Simulation summary

According to transition-state theory on HSE06-D3(BJ)//r²SCAN+rVV10 with a ωB97M-V cluster correction, the reaction O-H* + SiMe4 → O-SiMe3* + CH4 (first ligand exchange) on α-cristobalite SiO₂(101) slab with 4.9 single Si–OH groups per square nanometer of surface (lateral cell size 1.63 nm²) (remark: r2SCAN+rVV10 missed its lab check on barriers) has a log10 of the first-order rate constant in s⁻¹ for barrier crossing from the adsorbed state at 300 °C of -5.3 and a log10 of the first-order rate constant in s⁻¹ for barrier crossing from the adsorbed state at 400 °C of -2.9.